Calculated properties

DFT (r2SCAN) run on TiVGe2 [Pmm2], -1.5% biaxial strain in the (100) plane finished: V/N = 15.0 A^3/atom
hybrid DFT (HSE06) run on Cr6GaP [Pm-3] finished: V/N = 11.1 A^3/atom
TM run on Co3GeO4 [I-42m] finished: calculated bandgap energy = 0.00 eV
DFT (r2SCAN) run on La2RhIn4Ge2 [I4/mmm] finished: lattice parameter along the a axis = 4.527 Å, length of lattice vector c = 21.40 Å, density ρ = 7.460 g/cm3, average nearest-neighbour interatomic distance = 2.892 Å
DFT (r2SCAN) run on IrTi7 [Fmmm] finished: density of states within about 0.2 eV of the Fermi energy = 1.567 states/eV per atom, energy relative to the Fm-3m phase = -47.43 meV/atom
TASK run on KSrP [P4/nmm] finished: strong optical absorption onset E_onset at 10 μm⁻¹ = 3.749 eV, reflectivity at 589 nm = 12.88 %, n at 589 nm = 2.120, absorption index k at 589 nm = 0.000, n at 193 nm = 1.424, absorption index k at 193 nm = 1.434
DFT (r2SCAN) run on SrScAg2Ga2 [P-3m1], ε_[0001] = +2.25%, uniaxial finished: calculated bandgap energy = 0.00 eV
DFT-PBEsol run on lanthanum orthoniobate [I4_1/amd] finished: compression modulus = 117 GPa; vs observed: LaNbO4 (C2/c): bulk modulus = 111 GPa
DFT-PBEsol run on ZnSnCl6 [P312] finished: Debye temperature from elastic wave velocities = 261.6 K
DFT (r2SCAN) run on BeMgO2 [I-42d] finished: compression modulus = 165 GPa
SCAN+rVV10 run on Sn2STe [P4/mmm] finished: V/N = 28.1 A^3/atom
r2SCAN-L run on ScCuGe [P6_3/mmc] (remark: doubtful: it includes the strain energy of another functional's geometry) finished: formation enthalpy = -0.59 eV per atom
DFT (r2SCAN) run on Ni3AgSb2Bi [Cm], ε_[001] = +0.75%, uniaxial finished: density of states within about 0.2 eV of the Fermi energy = 0.416 states/eV per atom, total energy per atom referenced to zero strain = 0.342 meV/atom, σ_uniaxial (tensile > 0) = 0.738 GPa
HSE06+D3 run on C2H4FNS [P-1], under an applied pressure of 3 GPa finished: relative volume variation = -16.88 %
HSEsol run on Sc2O2Se [P-3m1] finished: electron effective mass m* = 0.68 mₑ
revTPSS run on VWCN [P3m1] (remark: doubtful: it includes the strain energy of another functional's geometry) finished: formation enthalpy = -0.43 eV per atom